Simulation summary

the reaction Rh(C2H4)2(acac)(g) + 13/2 H2(g) → Rh(s) + 2 CO(g) + 7 CH4(g), acac: acetylacetonate; ωB97M(2) with measured sublimation enthalpies (remark: the same calculation in ωB97M-V missed its lab check); reaction enthalpy at 298 K: -5.19 eV
reaction 2 Ni(dmap)2(g) + 9/2 [AlH(CH3)2]2(g) → Ni2Al3(s) + 6 Al(CH3)3(g) + 4 CH3N(CH3)CH2C(CH3)O(g) + 13/2 H2(g), dmap: 1-dimethylamino-2-propoxide; CCSD(T) with measured sublimation enthalpies and rev-vdW-DF2's formation energy of the solid; reaction enthalpy at 298 K: 2.63 eV
the reaction MoCp2Cl2(g) + 5/4 (CH3)2NNH2(g) → Mo(s) + 7/4 CpH(g) + 5/4 CH3NCH2(g) + 5/4 HCN(g) + 2 HCl(g); ωB97M(2) with measured sublimation enthalpies (remark: the same calculation in ωB97M-V missed its lab check); reaction enthalpy at 298 K: 2.66 eV
reaction CoCp(CO)2(g) + 2 Si2Cl6(g) + 5/2 H2(g) → CoSi(s) + 3 SiCl4(g) + CH3CH2CH3(g) + C2H2(g) + 2 CO(g); ωB97M(2) with measured sublimation enthalpies and rev-vdW-DF2's formation energy of the solid (remark: the same calculation in ωB97M-V missed its lab check); reaction enthalpy at 298 K: 1.14 eV
reaction NiCp(NO)(g) + 23/4 O2(g) → Ni(s) + 5 CO2(g) + 1/2 N2(g) + 5/2 H2O(g); ωB97M-V with measured sublimation enthalpies (remark: this method missed its lab check); reaction enthalpy at 298 K: -28.92 eV
reaction 5 Ti(CH3)Cl3(g) + 27/2 Si2Cl6(g) + 5/2 H2(g) → Ti5Si3(s) + 24 SiCl4(g) + 5 CH4(g); ωB97M-V with measured sublimation enthalpies and rev-vdW-DF2's formation energy of the solid (remark: this method missed its lab check); reaction enthalpy at 298 K: -10.01 eV
reaction Ir(hfac)(CO)2(g) + 5/4 N2H4(g) → Ir(s) + CF3CHO(g) + 2 HCN(g) + 3 CO(g) + 1/4 N2(g) + 3 HF(g), hfac: hexafluoroacetylacetonate; ωB97M-V with measured sublimation enthalpies (remark: this method missed its lab check); reaction enthalpy at 298 K: 1.44 eV
the reaction TaH3Cp2(g) + 3 SiH2Cl2(g) → TaSi2(s) + SiCl2(g) + 5 C2H2(g) + 5/2 H2(g) + 4 HCl(g); CCSD(T) with measured sublimation enthalpies and rev-vdW-DF2's formation energy of the solid; reaction enthalpy at 298 K: 13.04 eV